Computed values

Calculations on an O atom (neighbours Zn at 1.89 Å (which has 3 O), Zn at 1.94 Å (4 O), Zn at 1.98 Å (4 O), Zn at 2.00 Å (4 O); 3.04 Å from the defect) at an O vacancy (charge +2; the missing O was bonded to 1 In and 3 Zn; nearest metals Zn at 2.4 Å, Zn at 2.5 Å, Zn at 2.7 Å, Zn at 3.1 Å and In at 3.1 Å) in amorphous In-Zn-O with In:Zn = 1:5 with LAK ΔSCF on r²SCAN geometries (remark: not checked against measurements; a learned potential made the glass; includes a lasting rearrangement of the glass; without the cell's charged background, about 0.2 eV higher per unit of positive charge) yield an O 1s core-level binding energy shift relative to the O average in the defect-free film of 0.48 eV.

With HSE06 ΔSCF, we obtain for an O atom (bonded to 2 Si at 1.64 Å with an angle of 145°; 5.0 Å from the defect's centre; 0.7 Å into the Si from the interface) at P on Si's site with added H (charge 0; 3.2 Å into the Si from the interface) in a stack of SiO2 on Si(001) (remark: atoms' shifts narrowly missed their lab check; one small model of the interface; includes this model's interface dipole) an O 1s chemical shift from the average binding energy in the bulk-like region of the amorphous SiO$_2$ in the absence of the defect of -1.32 eV.

With r²SCAN ΔSCF on r²SCAN+rVV10 geometries, we obtain for an O atom (bonded to O, and to Pt of the surface) of intact adsorbed O2 on pristine platinum (111) substrate (adsorbate coverage of 0.94 per nm²) (remark: not checked against measurements) an O 1s BE shift from O with 2 bonded H neighbors in H$_2$O vapor (WF of the adsorbate-free surface added) of -3.57 eV, an O 1s binding-energy shift excluding final-state relaxation, with the pre-adsorption surface work function added (reference: O bonded to 2 H in gas-phase H$_2$O) of 2.77 eV and a final-state (FS) term of the O 1s CLS (ref. O bound to 2 H in H$_2$O gas, adsorbate-free surface WF added) of -6.34 eV.

With RPBE ΔSCF on r²SCAN+rVV10 geometries, we obtain for an O atom (in CO; bonded to C; O-C 1.18 Å) of reacted Cr(CO)6 (split into C4CrO4 (on Rh) and 2 × CO (on Rh)) on pristine rhodium (111) substrate (adsorbate coverage of 1.01 per nm²) (remark: not checked against measurements; other products may be lower) a BE(O 1s) + Φ(adsorbate-free surface) − BE(O 1s, O bonded to C in Cr(CO)$_6$ gas) of -4.33 eV.

Calculations on an O atom (neighbours In at 2.08 Å (which has 6 O), In at 2.09 Å (6 O), In at 2.19 Å (6 O); 2.63 Å from the defect) at interstitial H (charge -1; as H on metal; nearest metals In at 1.8 Å, Ga at 2.1 Å, In at 2.7 Å, In at 2.9 Å and In at 3.3 Å) in amorphous In-Ga oxide (In:Ga = 3:1) with HSE06 ΔSCF on r²SCAN geometries (remark: not checked against measurements; a learned potential made the glass; usually not the lowest form at this charge; without the cell's charged background, about 0.2 eV higher per unit of positive charge) yield an O 1s core-level binding energy shift relative to the O average in the defect-free film of -0.94 eV.

Calculations on an O atom (in C10H24N3O3W; bonded to H and O; accepting 2 H bonds from O, donating an H bond to O) of the adsorbed product of the step O-W(NtBu)2(NMe2)* + O3 → O-W(NtBu)2(NMeCH2-OOOH)* (earlier: W(NtBu)2(NMe2)2 binds at O-H and loses NMe2 as HNMe2) on (101) surface of α-cristobalite SiO$_2$ with a single-silanol density of 4.9 nm⁻² (adsorbate coverage of 0.61 per nm²) with r²SCAN ΔSCF on r²SCAN+rVV10 geometries (remark: not checked against measurements; the product may have lower forms; less sure, as electrons probably drifted into a level that the hole pulls down) yield an O 1s binding energy minus that of O bonded to O in gaseous O$_3$ of -2.49 eV and a final-state term of the O 1s CLS (ref. O bound to O in gas-phase O$_3$) of -1.78 eV.

Calculations on an O atom (in C4H10O3P; bonded to H and P; donating an H bond to O) of reacted BuPO3H2 (split into C4H10O3P (on Hf) and H (on O)) on am-HfO$_2$ with a surface OH concentration of 6.7 per nm² (adsorbate coverage of 0.42 per nm²) with r²SCAN ΔSCF on r²SCAN+rVV10 geometries (remark: not checked against measurements; one small patch, and a learned potential made the glass; other products may be lower) yield a core-level O 1s binding-energy shift (relative to O bonded to H and P in gaseous BuPO3H2) of -2.51 eV, an initial-state part of the O 1s shift (relative to O bonded to H and P in gaseous BuPO3H2) of -1.14 eV and a final-state (screening) part of the O 1s shift (relative to O bonded to H and P in gaseous BuPO3H2) of -1.37 eV.

With r²SCAN ΔSCF on HSE06 geometries, we obtain for an O atom (bonded to 1 H at 1.02 Å and 2 Si at 1.76 to 1.81 Å; bonded to the added H; 2.7 Å into the amorphous SiO2 from the interface at the Si face (0001) of 4H-SiC) at an O vacancy with added 2 H (charge +2; 1.2 Å into the amorphous SiO2 from the interface at the Si face (0001) of 4H-SiC) in a stack of 4H-SiC/SiO$_2$ heterostructure formed on the polar faces (remark: atoms' shifts narrowly missed their lab check; one small model of the interface; the passivant doesn't stay bonded at the defect) an O 1s BE shift vs. the same atom without the defect of 2.83 eV.

With HSE06 ΔSCF on r²SCAN geometries, we obtain for an O atom (neighbours In at 2.12 Å (which has 4 O), In at 2.15 Å (6 O), In at 2.32 Å (6 O), In at 2.35 Å (6 O); 3.56 Å from the defect) at interstitial H (charge -1; as H on metal; nearest metals In at 2.0 Å, In at 2.1 Å, In at 2.4 Å, In at 2.8 Å and In at 3.3 Å) in non-crystalline In$_2$O$_3$ (remark: not checked against measurements; a learned potential made the glass; usually not the lowest form at this charge; without the cell's charged background, about 0.2 eV higher per unit of positive charge) an O 1s core-level binding energy shift relative to the O average in the defect-free film of 0.01 eV.

Calculations on an O atom (neighbours Ga at 1.83 Å (which has 4 O), Ga at 1.97 Å (5 O), In at 2.07 Å (4 O); 2.43 Å from the defect) at an O vacancy holding one H (charge +1; as H on metal; the missing O was bonded to 1 In and 2 Ga; nearest metals Ga at 1.7 Å, In at 2.2 Å, Ga at 2.8 Å, Ga at 3.0 Å and Ga at 3.3 Å) in amorphous In-Ga-O with In:Ga = 1:5 with HSE06 ΔSCF on r²SCAN geometries (remark: not checked against measurements; a learned potential made the glass; includes a lasting rearrangement of the glass; without the cell's charged background, about 0.2 eV higher per unit of positive charge) yield an O 1s core-level binding energy shift relative to the O average in the defect-free film of 0.47 eV.

With r²SCAN ΔSCF on HSE06 geometries, we obtain for an O atom (bonded to 2 Zn at 1.89 to 1.93 Å and 1 In at 2.01 Å; 6.0 Å from the defect's centre; 6.3 Å into the amorphous InGaZn4O7 from the interface) at N on O's site with added H (charge +5; spin moment 1 μB; 6.7 Å into the amorphous InGaZn4O7 from the interface) in a stack of Al$_2$O$_3$ on InGaZn$_4$O$_7$ (both amorphous) (remark: atoms' shifts narrowly missed their lab check; one small model of the interface; the mean of any spin-split line; includes a wider rearrangement of the stack; an unsure alignment; atoms move off their sites) an O 1s chemical shift from the average binding energy in the bulk-like region of the amorphous InGaZn$_4$O$_7$ in the absence of the defect of 0.12 eV.

Calculations on an O atom (of a hydroxyl; neighbours Ga at 1.95 Å (which has 3 O), Zn at 2.05 Å (4 O); H at 0.970 Å; 0.97 Å from the defect) at interstitial H (charge -1; as a hydroxyl; nearest metals Ga at 2.5 Å, Zn at 2.6 Å, Zn at 2.7 Å, Ga at 2.7 Å and Ga at 3.6 Å) in amorphous Ga-Zn-O with Ga:Zn = 1:1 with r²SCAN ΔSCF (remark: a learned potential made the glass; metals trap two of the electrons; includes a lasting rearrangement of the glass; without the cell's charged background, about 0.2 eV higher per unit of positive charge) yield an O 1s core-level binding energy shift relative to the O average in the defect-free film of 1.45 eV.

Calculations on an O atom (bonded to 4 In at 2.08 to 2.31 Å; 2.1 Å from the defect's centre; 3.2 Å into the amorphous In2O3 from the interface) at an O vacancy (charge +2; 1.3 Å into the amorphous In2O3 from the interface) in a stack of HfO$_2$ on In$_2$O$_3$ (both amorphous) with PBEsol ΔSCF on HSE06 geometries (remark: atoms' shifts narrowly missed their lab check; one small model of the interface; includes a wider rearrangement of the stack) yield an O 1s BE shift vs. the same atom without the defect of 0.97 eV, an O 1s chemical shift due to initial-state effects, relative to the same atom in the defect-free system of 1.13 eV and a final-state (screening) contribution to the O 1s binding energy shift relative to the same atom in the defect-free structure of -0.16 eV.

Calculations on an O atom (neighbours Ga at 1.82 Å (which has 5 O), Ga at 1.86 Å (5 O), In at 2.07 Å (5 O); 3.01 Å from the defect) at an O vacancy (charge 0; the missing O was bonded to 1 In and 2 Ga; nearest metals Ga at 1.6 Å, Ga at 1.6 Å, In at 2.3 Å, Ga at 3.5 Å and Ga at 3.8 Å) in amorphous In-Ga-Zn oxide (In:Ga:Zn = 2:3:1) with HSE06 ΔSCF on r²SCAN geometries (remark: not checked against measurements; a learned potential made the glass) yield an O 1s core-level binding energy shift relative to the O average in the defect-free film of -0.33 eV.

With RPBE ΔSCF on r²SCAN+rVV10 geometries, we obtain for an O atom (bonded to C, and to 2 W of the surface) of intact adsorbed butanal on bare W(110) (coverage 0.88 per nm²) (remark: not checked against measurements) a core-level O 1s binding-energy shift (relative to O bonded to C in gaseous butanal, after adding the adsorbate-free surface's work function) of -1.97 eV.

Calculations on an O atom (of a hydroxyl; neighbours Zn at 2.00 Å (which has 4 O), In at 2.20 Å (5 O), In at 2.22 Å (5 O); H at 1.009 Å; 1.01 Å from the defect) at an O vacancy holding two H (charge +2; as one H on metal and a hydroxyl; the missing O was bonded to 2 In and 2 Zn; nearest metals Zn at 1.9 Å, In at 2.1 Å, Zn at 2.6 Å, In at 3.0 Å and In at 3.6 Å) in amorphous In-Zn-O with In:Zn = 1:1 with HSE06 ΔSCF on r²SCAN geometries (remark: a learned potential made the glass; without the cell's charged background, about 0.2 eV higher per unit of positive charge) yield an O 1s core-level binding energy shift relative to the O average in the defect-free film of 1.61 eV.